Simulation summary

ordered K0.5Na0.5TlO (010) (Cm), 5.3 Å film | WC | IP 3.1 eV
D011 NiAl3 (001), 4.8 Å film | BEEF-vdW | DOS near E_F (about ±0.2 eV) 0.339 states/eV per atom